compound, space group, case, functional, remark, result
BP, P-6m2, -, r²SCAN, -, mean density of states in a window of roughly ±0.2 eV centred on E_F 0.278 states/eV per atom; mean carrier speed at the Fermi energy 16.16 10⁵ m/s; energy relative to wurtzite 1464 meV/atom
WMoN2F2, P-6m2, -, LDA, -, mean density of states in a window of roughly ±0.2 eV centred on E_F 1.211 states/eV per atom
Sn3As2, Pn-3m, at 1.5 GPa, PBE, "doubtful: the k-mesh, or the interpolation on it, may be too coarse", mean density of states in a window of roughly ±0.2 eV centred on E_F 0.293 states/eV per atom
NbCrGe, P-62m, -, PW91, -, mean density of states in a window of roughly ±0.2 eV centred on E_F 0.555 states/eV per atom